{"compound": "amorphous InGaZnO₄ (a-InGaZnO₄)", "system": "In atom (bonded to 5 O; 2.67 Å from the defect) at interstitial H (charge +1; as a hydroxyl; nearest metals Zn at 2.2 Å, In at 2.5 Å, In at 2.6 Å, Ga at 2.6 Å and In at 2.7 Å)", "method": "HSE06 on r²SCAN geometries", "remark": "such values missed their lab check, which had only other elements; a learned potential made the glass", "quadrupole coupling C_Q of ¹¹⁵In [MHz]": -264}
{"compound": "amorphous In-Ga mixed oxide with a molar In-to-Ga ratio of 3:1", "system": "In atom (bonded to 6 O; 2.88 Å from the defect) at interstitial H (charge -1; as a hydroxyl; nearest metals In at 2.4 Å, In at 2.5 Å, In at 2.6 Å, Ga at 2.9 Å and In at 2.9 Å)", "method": "r²SCAN", "remark": "such values missed their lab check, which had only other elements; a learned potential made the glass; it may ionize in a larger cell; metals trap two of the electrons, and in HSE06 such forms are almost never as stable as charge +1", "quadrupole coupling C_Q of ¹¹⁵In [MHz]": 121, "field-gradient asymmetry η": 0.80}
{"compound": "amorphous In₂O₃ (a-In₂O₃)", "system": "In atom (bonded to 5 O; to 6 O without the defect; 2.54 Å from the defect) at an O vacancy (charge 0; the missing O was bonded to 4 In; nearest metals In at 1.6 Å, In at 1.8 Å, In at 2.2 Å, In at 2.5 Å and In at 3.6 Å)", "method": "LAK on r²SCAN geometries", "remark": "such values missed their lab check, which had only other elements; a learned potential made the glass", "quadrupole coupling C_Q of ¹¹⁵In [MHz]": 236}
{"compound": "non-crystalline In–Ga–Zn oxide with [In]:[Ga]:[Zn] = 2:1:1", "system": "In atom (bonded to 6 O; 2.66 Å from the defect) at interstitial H (charge +1; as a hydroxyl; nearest metals Ga at 2.5 Å, In at 2.7 Å, In at 3.0 Å, In at 3.3 Å and Zn at 3.5 Å)", "method": "HSE06 on r²SCAN geometries", "remark": "such values missed their lab check, which had only other elements; a learned potential made the glass", "quadrupole coupling C_Q of ¹¹⁵In [MHz]": 211}